Calculated properties

Task: estimate the transition-state theory with Eckart tunneling on ωB97M-V//ωB97X-D3(BJ) result for the bimolecular gas-phase exchange AlH(CH3)2 + BCl3 → AlH(CH3)Cl + BCl2CH3 (remark: not checked against measurements; overstated, as the saddle lies below the reactants).
Answer: log10 of the per-collision reaction probability at 100 °C in the high-pressure limit -6.5, log10 of the per-collision reaction probability at 200 °C in the high-pressure limit -6.2, log10 of the per-collision reaction probability at 300 °C in the high-pressure limit -6.0 and log10 of the per-collision reaction probability at 400 °C in the high-pressure limit -5.9

Task: estimate the HSE06 on r2SCAN geometries result for an O atom (of a hydroxyl; neighbours Zn at 2.12 Å (which has 4 O), In at 2.19 Å (5 O), In at 2.20 Å (6 O); H at 0.982 Å; 0.98 Å from the defect) at interstitial H (charge +1; as a hydroxyl; nearest metals In at 2.5 Å, In at 2.6 Å, Zn at 2.8 Å, In at 3.1 Å and Ga at 3.3 Å) in amorphous In-Ga-Zn oxide (In:Ga:Zn = 10:1:1) (remark: such values missed their lab check; a learned potential made the glass).
Answer: C_Q(¹⁷O) -5.58 MHz and quadrupolar asymmetry parameter ηQ 0.54

Task: estimate the ωB97M-V//ωB97X-D3(BJ) result for the gas-phase dissociation InMe(SiMe3)⁻ → InMe⁻ + SiMe3 (remark: not checked against measurements).
Answer: 0 K dissociation energy 2.34 eV

Q: What does rev-vdW-DF2 give for the elementary step Ni(CO)3* → Ni(CO)2* + CO* over (Ni,Si)-terminated NiSi(010) indexed with b < a < c?
A: The TS Ni···C distance (bond cleavage) is 3.15 angstrom, the magnitude of the imaginary vibrational wavenumber at the saddle point, slab kept rigid is 69 cm-1, the net adsorbate charge at the transition state from Bader analysis is -0.94 e and the ΔZPE‡ (forward) is -0.02 eV.

Q: What does RPBE//rev-vdW-DF2 give for CH2CHCHCH2 adsorbed on Rh(211) (remark: the same calculation in rev-vdW-DF2 missed its lab check on binding energies)?
A: The adsorption free energy in the harmonic approximation at 200 °C and 10 Pa is -0.42 eV, the adsorption free energy in the harmonic approximation at 300 °C and 10 Pa is -0.15 eV and the adsorption free energy in the harmonic approximation at 400 °C and 10 Pa is 0.12 eV.

Q: What does HSE06 (partly with r2SCAN force constants) + T-matrix and Boltzmann transport give for substitutional arsenic on the magnesium site in MgO [Fm-3m] (defects of charge +3 at 1 × 10²⁰ cm⁻³, no scattering by free electrons or holes) (remark: the same calculation in r2SCAN missed its lab check on dopants that give free carriers)?
A: The average mass-only phonon-defect scattering rate at 2 THz is 0.51 ns⁻¹, the average mass-only phonon-defect scattering rate at 3 THz is 4.1 ns⁻¹, the average mass-only phonon-defect scattering rate at 4 THz is 29 ns⁻¹, the average mass-only phonon-defect scattering rate at 6 THz is 160 ns⁻¹, the average mass-only phonon-defect scattering rate at 8 THz is 34 ns⁻¹ and the average mass-only phonon-defect scattering rate at 12 THz is 20 ns⁻¹.

Q: What does ωB97X-D3(BJ) give for gaseous SiH2(OEt) (name: ethoxodihydridosilicon)?
A: The highest spin population (Hirshfeld) on one monatomic H ligand of the Si center is 0.07 and the Hirshfeld spin on the OEt group is 0.11.

Q: What does r2SCAN with semicore states give for an O atom (bonded to 2 In and 1 Ga at 1.86 to 2.07 Å) in a-In-Ga-O (cation ratio In:Ga = 1:1) (melt-quench model no. 2, without defects) (remark: such values missed their lab check; a learned potential made the glass)?
A: The C_Q(¹⁷O) is 5.44 MHz.